Computed values

Calculations on the (Si_C + F_C) complex in 4H-SiC (4H polytype, charge +3, C1 symmetry, atom: the defect's F, with 2 Si as neighbours) with r²SCAN (remark: the structure may be metastable in r2SCAN) yield a largest eigenvalue of the on-site force-constant matrix (all other atoms held fixed) of 9.11 eV/Å², a middle eigenvalue of the on-site force-constant matrix with all other atoms held fixed of 4.90 eV/Å² and a self-force constant along the softest principal axis with the rest of the lattice frozen of 3.70 eV/Å².
With transition-state theory on r²SCAN+rVV10 (no better than guessing on published processes), we obtain for the initial uptake of Si2H6 with no inhibitor on Si0.5Ge0.5(100)-(2×1), with one H on each dimer atom versus amorphous SiO2 with 4.1 OH per nm² (precursor at 10 Pa) (remark: this method missed its lab check on sticking probabilities; first steps on ideal surfaces, not a film's selectivity; one patch of a glass that a learned potential made; the slab has a lower form; this approach missed its lab check on selectivity) a log10 of the uptake rate on H-terminated SiGe over that on SiO2 (400 °C) of -3.9, a log10 of the uptake rate on H-terminated SiGe over that on SiO2 (500 °C) of -3.3 and a log10 of the uptake rate on H-terminated SiGe over that on SiO2 (600 °C) of -3.0.
Calculations on zb-Al0.67Sc0.33N:O (6.25% of anion sites) with compensating cation vacancies (2.08% of cation sites) (stress-free, one quasi-random Al31Sc16N45O3 cell) with HSE06 on r²SCAN+rVV10 geometries (remark: not checked against measurements) yield an energy relative to the wurtzite phase of 122.8 meV per formula unit.
With r²SCAN+rVV10//rev-vdW-DF2, we obtain for the elementary step CH3C(CH)CH2* → CH3C(CH)CH* + H* at the Al/Rh-terminated (110) surface of RhAl (remark: the same calculation in rev-vdW-DF2 missed its lab check) an activation barrier relative to the adsorbed reactant of 0.59 eV.
Calculations on the reaction RuCp2 → C10H9Ru* + H* (by C-H scission, with the H going to the surface's N; RuCp2 = bis(cyclopentadienyl)ruthenium) at a full inhibitor layer of aniline (bound by aniline → C6H6N* + ½ H2; 4.5 per nm²), less one molecule per cell, on clean TiN(100) surface (1.78 nm² cell, gas at 10 Pa) with transition-state theory on optB88-vdW//r²SCAN+rVV10 (remark: not checked against measurements; with estimated vibrations) yield a log10(k/s⁻¹) from the adsorbed state at 250 °C of -10.7.
Calculations on an O atom (bonded to 2 In, 1 Ga and 1 Zn; 3.11 Å from the defect) at an O vacancy holding two H (charge +2; as one H on metal and a hydroxyl; the missing O was bonded to 2 In, 1 Ga and 1 Zn; nearest metals Ga at 2.0 Å, In at 2.2 Å, Zn at 2.5 Å, In at 2.5 Å and Zn at 3.2 Å) in amorphous InGaZnO4 with r²SCAN (remark: not checked against measurements; a learned potential made the glass; without the cell's charged background, about 0.2 eV higher per unit of positive charge; with the core hole its sign may differ) yield an initial-state ΔBE(O 1s) vs. the O mean in the defect-free film of 0.67 eV and an O 1s binding energy shift without final-state effects, relative to the same atom in the absence of the defect of 0.09 eV.
Calculations on the reaction Ti(CH3)2(Cp)* → Ti(CH3)(Cp)* + CH3* on Si-terminated C49-TiSi2(021) (axes a < c < b) with rev-vdW-DF2 (remark: this method missed its lab check) yield an activation barrier relative to the adsorbed reactant of 0.60 eV.
Calculations on the Si-terminated MoSi2(10-11) slab (hexagonal bulk structure) with MoO2Br adsorbed with rev-vdW-DF2 yield a change in zero-point vibrational energy (ZPVE) upon adsorption of 0.04 eV, a net QTAIM charge on the adsorbate of -1.77 e, a Δφ on adsorption at 1.07 nm² per adsorbate of 0.11 eV and a highest harmonic vibrational frequency of the adsorbate of 622 cm^-1.
Calculations on Si-for-Al substitution at the (10-10) 180° domain wall of wurtzite-structure AlN (the zigzag inversion boundary IDB*, at -2% biaxial strain across the polar axis, charge +1, one defect per 92 Å² of wall, wall moving held flat) with LDA on r²SCAN+rVV10 geometries (remark: not checked against measurements; uncorrected for its images' field, which can attract the wall) yield an activation energy of the single wall step that crosses the defect, taken in the easier direction of 4.122 eV, a domain-wall step barrier through the defect, harder direction of 4.251 eV, an overall energy barrier for the domain wall to pass the defect, easier direction of 4.142 eV and an overall DW propagation barrier across the defect site (harder direction) of 4.251 eV.
With r²SCAN+rVV10, we obtain for polar orthorhombic (Pca21) HfO2 (clamped to the polar phase's (001) plane at +2% biaxial strain, in its own lowest orientation) (remark: not checked against measurements) a relative energy (polar Pca2_1 film = 0) of -13.2 meV per formula unit.
Calculations on the gas-phase abstraction Pt(CH3)2(cod) + CH3 → Pt(cyclo[CH2CH2CHCHCH2CHCHCH])(CH3)2 + CH4 (cod: 1,5-cyclooctadiene) with transition-state theory with Eckart tunneling on r²SCAN-D4//ωB97X-D3(BJ) (remark: not checked against measurements) yield a decadic logarithm of the reaction rate constant in cm³ per molecule per second at 100 °C in the high-pressure limit of -14.7, a decadic logarithm of the reaction rate constant in cm³ per molecule per second at 200 °C in the high-pressure limit of -14.4, a decadic logarithm of the reaction rate constant in cm³ per molecule per second at 300 °C in the high-pressure limit of -14.2 and a decadic logarithm of the reaction rate constant in cm³ per molecule per second at 400 °C in the high-pressure limit of -13.9.
With PBEsol, we obtain for the [010] step on the (100) surface of cubic Rh in Fm-3m (unreconstructed, one layer high, from the vicinal (701) surface with terraces 13.2 Å wide, for the Rh atom with 6 neighbours within 3.20 Å) an atomic shift from the bulk-truncated position perpendicular to the vicinal plane (positive toward the vacuum) of -0.14 Å, an average bond length change relative to bulk of -2.7 % and an occupied d-band center relative to the Fermi level of -2.18 eV.